Calculations on the C15 ScNi2 (100)/hexagonal VP (10-10) interface with r²SCAN+rVV10 yield an ideal work of separation of 3.52 J m-2, a d_min (film–substrate) of 2.13 angstrom and a contact potential of -1.00 eV.
Calculations on the tetragonal Nb5Si3 (101)/monoclinic Nb2O5 (100) interface with r²SCAN+rVV10 (remark: this method failed a lab check: work of separation) yield an ideal work of separation of 2.64 J m-2.
Calculations on a film of Sc (0001) on ζ-Fe2N-structured V2C (110) with r²SCAN+rVV10 yield an ideal work of separation of 3.69 J m-2, an effective work of adhesion min(W_sep, 2γ_metal) of 3.00 J m-2, a wetting angle of 0 deg and an interfacial spacing d of 1.72 angstrom.
With r²SCAN+rVV10, we obtain for the orthorhombic Ag3Sn (001)/hexagonal Pd2Ge (11-21) interface an ideal work of separation of 1.96 J m-2, a d_min (film–substrate) of 2.72 angstrom and a contact potential of -0.48 eV.
With r²SCAN+rVV10, we obtain for the tetragonal Hf3Si2 (100)/cubic GaAs (100) interface a d_min (film–substrate) of 2.41 angstrom and an interface dipole Δ of -1.88 eV.
With r2SCAN, we obtain for a crystalline HfN gate on a-ZrO2, interfacial oxygen 4.5 nm⁻² (remark: a learned potential made the glass) a vacuum work function of the separated metal slab of 5.628 eV.
Calculations on a β-Al0.25Ga1.75O3/β-Al0.5In0.5GaO3 heterostructure on β-Ga2O3(001) with a dielectric-dependent hybrid + SOC (remark: this method failed a lab check: barrier for holes) yield a ΔE_v (β-Al0.25Ga1.75O3 relative to β-Al0.5In0.5GaO3) of -0.195 eV.
With r²SCAN with HSE06 band edges, we obtain for a NbAu2 contact on AlGaN2 (10-10) (remark: this method failed its lab check) a Schottky barrier Φ_n of 1.66 eV and a Schottky barrier Φ_p of 2.52 eV.
With r²SCAN with HSE06 band edges, we obtain for Nb3Au2 on GaAs(110) (remark: this method failed its lab check) a Schottky barrier Φ_n of 0.66 eV and a Schottky barrier Φ_p of 0.57 eV.
With HSE06 + SOC, we obtain for a CdS0.125Se0.875/InP0.5625Sb0.4375 heterostructure on GaSb(110) a ΔE_v (CdS0.125Se0.875 relative to InP0.5625Sb0.4375) of -1.098 eV, a calculated E_g(CdS0.125Se0.875) of 1.422 eV and a calculated E_g(InP0.5625Sb0.4375) of 0.529 eV.
With r²SCAN+rVV10, we obtain for I4/mmm In(001) on I-4 ZnIn2Se4(100) (remark: this method failed a lab check: work of separation) an ideal work of separation of 0.57 J m-2.
Calculations on a Ta5B6 contact on N-terminated diamond (001) with r²SCAN with HSE06 band edges (remark: this method failed its lab check) yield a Schottky barrier Φ_n of 3.70 eV and a Schottky barrier Φ_p of 1.60 eV.